{"compound": "Gd/Ta co-substituted Pca2₁ ZrO₂ (Gd on 6.25% of cation sites, Ta on 6.25% of cation sites)", "system": "stress-free, one quasi-random Zr28Gd2Ta2O64 cell, lowest unconstrained path found for polarization reversal in 32 formula units", "method": "DFT-LDA", "remark": "not checked against measurements; its saddle is one of uniform reversal", "polarization reversal barrier [meV per formula unit]": 26.5}
{"compound": "wurtzite GaN containing 8.33 at.% lanthanum relative to total cations", "system": "(0001) film at -3% biaxial strain, one quasi-random Ga44La4N48 cell, uniform polarization reversal through the layered hexagonal structure", "method": "r2SCAN meta-GGA", "remark": "not checked against measurements", "polarization reversal barrier [meV per formula unit]": 531.0, "energy of the polarization-reversed state with respect to the starting state, for a fixed dopant arrangement [meV per formula unit]": 0.5, "half the switched polarization along c [μC/cm2]": 138.7}